cubic Sc2O3 (Ia-3), Al on Sc's site next to interstitial H, charge +1, on the Sc site with 6 O at 2.12 Å, atom: Sc with 6 O at 2.06 to 2.24 Å and 1 H at 2.18 Å, 2.2 Å from the defect / PBEsol ΔSCF on r²SCAN geometries (remark: such values missed their lab check, which had only other elements) / Sc 2p core-level shift relative to the same site in the perfect crystal: 0.23 eV / Sc 2p BE shift referenced to the mean over Sc sites in the pristine host: 0.20 eV